compound, case, functional, remark, result
the aqueous oxidation of the Ge-Sn bond of GeF3-SnH3 (a cluster model of GeSn) by H2O2, "3 further explicit waters, etchant at 1 mol/L, multistep oxidation", B3LYP-D4/C-PCM, this method missed its lab check, free energy difference at 25 °C between the two points that fix the ωB97M-V barrier (upper minus lower) 69.4 kJ mol⁻¹
"a stack of α-In2Se3-type Ga2Se3 (fourfold side up), α-In2Se3-type Ga2Se3 (fourfold side down) and α-In2Se3-type Ga2Se3 (fourfold side up) (bottom to top) in AcBbA BcCaB CbAaC stacking", "sites lettered from the bottom, anions in capitals", HSE06 on r2SCAN+rVV10 geometries, not checked against measurements, theoretical bandgap 1.60 eV
amorphous Al2O3 with 7.2 OH per nm², "reaction [C2H5S2]* + MoO2Cl2 → Cl* + [C2H5S2]MoO2Cl at a full inhibitor layer of 1,2-ethanedithiol (bound by ethanedithiol + OH* → C2H5S2* + H2O; 2.7 per nm²), 1.11 nm² cell, gas at 10 Pa", transition-state theory on r2SCAN+rVV10, not checked against measurements; an unconfirmed saddle; in the adsorbed product the ligand only bridges to the surface; one patch of a glass that a learned potential made; the slab has a lower form; with estimated vibrations, log10 of the reverse rate constant in s⁻¹ at 400 °C 6.8
gas-phase dissociative electron attachment e⁻ + Ti(NH2)(NMe2) → Ti(NMe2)⁻ + NH2, -, B2GP-PLYP-D3(BJ)//ωB97X-D3(BJ), not checked against measurements; a structure keeps a stray imaginary mode, thermochemical threshold Eth(0 K) 3.42 eV
amorphous Ta₂O₅ with 4.7 OH/nm², "reaction O-H* + Ru(dmpd)2 → O-Ru(dmpd)* + Hdmpd (Ru(dmpd)2 = bis(2,4-dimethylpentadienyl)ruthenium), 1.27 nm² surface unit cell, gas-phase pressure of 10 Pa", transition-state theory on ωB97M-V//r2SCAN+rVV10, r2SCAN+rVV10 missed its lab check on sticking probabilities; a higher saddle may lie on the way; an upper limit; one patch of a glass that a learned potential made; the slab has a lower form, "log10(net TOF / s⁻¹) at 150 °C, without competing reactions 2.9; log10(net TOF / s⁻¹) at 250 °C, without competing reactions 4.1; log10(net TOF / s⁻¹) at 350 °C, without competing reactions 3.9; log10(net TOF / s⁻¹) at 450 °C, without competing reactions 3.5"
pair of W(110) electrodes separated by amorphous HfO₂, O atom (bonded to 1 W at 1.98 Å and 3 Hf at 2.16 to 2.55 Å; 2.2 Å into the amorphous HfO2 from the electrode's outer plane) in a stack, r2SCAN, "one small model of the interface; the stack has a lower, rebuilt form", Bader partial charge q of oxygen (ground state) -1.29 e; number of extra electrons on the core-ionised atom in bands within approximately 1 eV of the Fermi level -0.02
Ga–N bond cleavage in Ga(OH)₂(H₂O)-NHGa(OH)₂(H₂O) (a cluster model of GaN) by HBr in aqueous solution, "extra explicit H2O: 3, etchant: 1 mol/L, preassociated, pathway: metal binds incoming ligand first", ωB97M-V/SMD//B3LYP-D4, "this method missed its lab check; the change with temperature is unreliable; the metal has fewer neighbors than in many solids, so may react far more easily than its film; the metal may hold too few waters; ωB97M-V's barriers on metals are below measured ones; forms with a further bridge, which can be much lower, were left out", Δ‡G at 80 °C (greatest increase from the reactants or any preceding local minimum) 57.3 kJ mol⁻¹; log10 of the pseudo-first-order Eyring rate constant per bond in s⁻¹ at 80 °C and 1 mol/L preassociated etchant 4.4
"SiO₂(101) (α-cristobalite, single SiOH: 4.9 nm⁻²)", "surface O atom (bonded to Si, and to Zr of the adsorbate; 0.3 Å below the adsorbate-free surface's top heavy atom) beside the adsorbed product of the step O-Zr(C5H5)(NMe2)2* + NH3 → O-Zr(C5H5)(NH2)(NMe2)* + HNMe2 (earlier: ZrCp(NMe2)3 binds at O-H and loses NMe2 as HNMe2), adsorbed at a surface density of 0.61 × 10¹⁴ per cm²", r2SCAN ΔSCF on r2SCAN+rVV10 geometries, "its lab check passed, but had no case like this; the product may have lower forms", "O 1s binding energy (referenced to the vacuum level of the adsorbate-free surface, calibrated to one measured line) 536.44 eV; ΔBE(O 1s) vs. the substrate peak -1.54 eV; O 1s XPS shift due to initial-state effects, measured from the substrate's own peak -0.78 eV; O 1s XPS shift due to final-state effects, measured from the substrate's own peak -0.76 eV"
amorphous InGaZnO4 (cooled at 3 K/ps), "O atom (bonded to 2 Ga and 1 Zn at 1.86 to 1.94 Å), defect-free, quenched sample 1", LAK on r2SCAN geometries, such values missed their lab check; a learned potential made the glass, ¹⁷O quadrupolar coupling constant C_Q 4.14 MHz
amorphous In-Ga-Zn oxide (In:Ga:Zn = 1:3:2), "O atom (neighbours Zn at 1.98 Å (which has 4 O), Ga at 2.04 Å (5 O), In at 2.20 Å (5 O), Zn at 2.20 Å (5 O); 2.57 Å from the defect) at interstitial H (charge -1; as H on metal; nearest metals Zn at 1.8 Å, In at 1.8 Å, Ga at 2.6 Å, Zn at 2.9 Å and Zn at 3.0 Å)", r2SCAN, such values missed their lab check; a learned potential made the glass; usually not the lowest form at this charge, ¹⁷O quadrupolar coupling constant C_Q -2.18 MHz; asymmetry parameter η of the electric field gradient tensor 0.79
"loss of one H atom from adsorbed HCOOH to the Ir(111) surface, leaving HCOO* and H*, at a fluorine precoverage of 11.6 atoms per nm²", lateral cell area: 1.03 nm², rev-vdW-DF2, "this method missed its lab check on clean surfaces' barriers; the barrier may be too high, as the path starts above the reactants' lowest state; any barrier to entering the layer is left out", "Ea,app (from the gas-phase reactant) -0.70 eV"
splitting of chemisorbed CH₃CH(CH₃)NH₂ into adsorbed CH₃CH(CH₃)NH and a hydrogen adatom on Al-terminated θ-CuAl₂(001), -, optB88-vdW//rev-vdW-DF2, not checked against measurements, ΔE of reaction with adsorbates at infinite separation -0.47 eV